First-principles data

crystal; symmetry; system; method; remark; result
CsCo₂P₂; I4/mmm; -; OFR2; doubtful: it includes the strain energy of another functional's geometry; formation energy -0.6 eV/atom
fcc Ir; Fm-3m; (311) surface, 3.5 Å film; r2SCAN+SOC; doubtful: it includes the strain energy of another functional's geometry; E_surf 2.9 J m-2